* orthorhombic perovskite ScCrO3: r2SCAN+DMFT at 600 K with no U on the anions optical absorption coefficient α at λ = 633 nm (DMFT) 0.0 per μm